{"formula": "Na2O (sodium oxide)", "sg": "No. 225", "case": "ion: Na, by: vacancy, directions: 1", "xc": "r²SCAN (on a learned potential's structures, which DFT didn't relax again where its forces were small, with any size correction from that potential's own relaxations)", "Na vacancy migration barrier [eV]": 0.24}